{"compound": "Mg2Ni2Sn intermetallic", "space_group": "P-3m1", "method": "r²SCAN+rVV10", "volume [Å³/atom]": 16.8}